[WC] ordered Zr0.5Hf0.5N in Pmmn, no. 59: average DOS within approximately ±0.2 eV of the Fermi level = 0.313 states/eV per atom
[r2SCAN] Sc2B2SbP3 in Fmm2, no. 42: average DOS within approximately ±0.2 eV of the Fermi level = 0.542 states/eV per atom
[r2SCAN] SrHf3O6 in P4/mmm, no. 123: average DOS within approximately ±0.2 eV of the Fermi level = 0.498 states/eV per atom
[PBEsol] dhcp aluminum: average DOS within approximately ±0.2 eV of the Fermi level = 0.401 states/eV per atom
[SCAN] ordered Si1.5Ge0.5C in P3m1, no. 156: average DOS within approximately ±0.2 eV of the Fermi level = 0.160 states/eV per atom
[PBEsol] Ti2NBr in P-6m2, no. 187, under biaxial strain of -1% in the (0001) plane: average DOS within approximately ±0.2 eV of the Fermi level = 0.561 states/eV per atom, mean magnitude of the group velocity on the Fermi surface = 2.979 10⁵ m/s, strain energy per atom = 3.110 meV atom⁻¹, mean in-plane stress σ∥ (positive = tensile) = -3.848 GPa
[PBEsol] Ta2Nb4C3 in P-3m1, no. 164 (remark: doubtful): average DOS within approximately ±0.2 eV of the Fermi level = 0.343 states/eV per atom
[LDA] V3Fe3Co2 in P-4m2, no. 115, under biaxial strain of -0.5% in the (001) plane: average DOS within approximately ±0.2 eV of the Fermi level = 1.155 states/eV per atom, spin polarisation in the vicinity of the Fermi level = -12.65 %, largest local spin magnetic moment μ_spin = 2.002 μ_B, strain energy per atom = 0.590 meV atom⁻¹, mean in-plane stress σ∥ (positive = tensile) = -1.395 GPa
[LDA] TiVO4 in I-4m2, no. 119, under 4 GPa: average DOS within approximately ±0.2 eV of the Fermi level = 0.504 states/eV per atom, spin polarisation in the vicinity of the Fermi level = 80.82 %, largest local spin magnetic moment μ_spin = 0.754 μ_B
[PBEsol] fcc tantalum: average DOS within approximately ±0.2 eV of the Fermi level = 1.198 states/eV per atom, mean magnitude of the group velocity on the Fermi surface = 5.749 10⁵ m/s
[PBE] orthorhombic platinum silicide, +2% uniaxial deformation along [100]: average DOS within approximately ±0.2 eV of the Fermi level = 0.240 states/eV per atom
[r2SCAN] Ta2PbSiGe4 in P-42m, no. 111, +2% biaxial strain in (001), no Poisson relaxation: average DOS within approximately ±0.2 eV of the Fermi level = 0.636 states/eV per atom
[PBE] PbGeS2Se2, 2D form, biaxial strain ε∥ = +2.4%: average DOS within approximately ±0.2 eV of the Fermi level = 0.289 states/eV per atom, strain energy per atom = 10.36 meV atom⁻¹, average in-plane stress σ2D (+ tensile, − compressive) = 1.696 N/m
[LDA] TaWCrN3 in P3m1, no. 156: average DOS within approximately ±0.2 eV of the Fermi level = 0.613 states/eV per atom
[r2SCAN] nickel in Im-3m, no. 229: average DOS within approximately ±0.2 eV of the Fermi level = 1.144 states/eV per atom, mean magnitude of the group velocity on the Fermi surface = 3.751 10⁵ m/s, spin polarisation in the vicinity of the Fermi level = -73.23 %, largest local spin magnetic moment μ_spin = 0.645 μ_B; vs lab value: Ni (fcc, Fm-3m): ordered moment = 0.6 μB (for Ni, 0 K, neutron diffraction)
[PBE] Ag5CuSn2 in Pmm2, no. 25, +1% uniaxial deformation along [010], cell otherwise fixed: average DOS within approximately ±0.2 eV of the Fermi level = 0.290 states/eV per atom, strain energy per atom = 0.553 meV atom⁻¹, uniaxial tensile stress (negative in compression) = 1.074 GPa
[PBE] ScAuC2 in P4/nmm, no. 129: average DOS within approximately ±0.2 eV of the Fermi level = 0.341 states/eV per atom
[PBE] LuYTi2O6 in P4/mmm, no. 123: average DOS within approximately ±0.2 eV of the Fermi level = 0.393 states/eV per atom
[PBE] perovskite potassium cobalt fluoride in Pm-3m, no. 221, at the lattice parameters of KCrF3: average DOS within approximately ±0.2 eV of the Fermi level = 0.998 states/eV per atom, spin polarisation in the vicinity of the Fermi level = -100 %, largest local spin magnetic moment μ_spin = 2.818 μ_B; vs lab value: unstrained KCoF3 (perovskite, Pm-3m): ordered moment = 3.3 μB (for Co)
[PBEsol] CrNbCSi in R3m, no. 160, under 3 GPa: average DOS within approximately ±0.2 eV of the Fermi level = 0.937 states/eV per atom, mean magnitude of the group velocity on the Fermi surface = 2.620 10⁵ m/s, spin polarisation in the vicinity of the Fermi level = -6.94 %, largest local spin magnetic moment μ_spin = 0.188 μ_B
[PBE] AlWCo6 in P-6m2, no. 187: average DOS within approximately ±0.2 eV of the Fermi level = 1.123 states/eV per atom, spin polarisation in the vicinity of the Fermi level = -58.50 %, largest local spin magnetic moment μ_spin = 1.040 μ_B
[r2SCAN] Ru4Pt in P-3m1, no. 164, -3% biaxial strain in (0001), no Poisson relaxation: average DOS within approximately ±0.2 eV of the Fermi level = 0.808 states/eV per atom, strain energy per atom = 67.06 meV atom⁻¹, mean in-plane stress σ∥ (positive = tensile) = -27.86 GPa
[WC] ordered Hf0.2Ti0.8N in I4/m, no. 87, under biaxial strain of -4.5% in the (100) plane: average DOS within approximately ±0.2 eV of the Fermi level = 0.397 states/eV per atom
[PBEsol] VSnPtSe6 in P3m1, no. 156, under biaxial strain of +1% in the (0001) plane: average DOS within approximately ±0.2 eV of the Fermi level = 0.381 states/eV per atom, spin polarisation in the vicinity of the Fermi level = 71.62 %, largest local spin magnetic moment μ_spin = 1.853 μ_B